According to r2SCAN, one excess Rh atom in amorphous Si-rich silicon nitride (SiN) hydrogenated to 13 at.% H (defect charge +1, ensemble average over cells) (remark: not checked against measurements; the glass is a bond-switching model; a lower path may be missing; the glass settles at the lowest site, which raises the barrier) has an effective migration barrier over 10 Å, measured from the lowest site of 3.24 eV.
At the r²SCAN+rVV10 on r²SCAN geometries level, an extra Rh atom in amorphous SrTiO3 (charge 0, mean over cells) (remark: not checked against measurements; a learned potential made the glass) shows an effective migration barrier over 10 Å, measured from the lowest site of 1.45 eV.
At the HSE06 on r²SCAN geometries level, W interstitial in a-In2O3 (defect charge +6, ensemble average over cells) (remark: not checked against measurements; a learned potential made the glass; a saddle is unconfirmed; a lower path may be missing) shows an effective migration barrier over 10 Å, measured from the lowest site of 7.01 eV.
According to PBEsol on r²SCAN geometries, an extra In atom in amorphous CaMgSi2O6 (charge +1, mean over cells) (remark: not checked against measurements; a learned potential made the glass; a lower path may be missing) has an effective migration barrier over 10 Å, measured from the lowest site of 2.15 eV.